Computed values

[GGA-PBEsol] rhombohedral VTaC2 (space group #166), (11-20)-oriented surface, 9.2 Å slab (remark: doubtful: it includes the strain energy of another functional's geometry): surface formation energy = 3.48 J/m2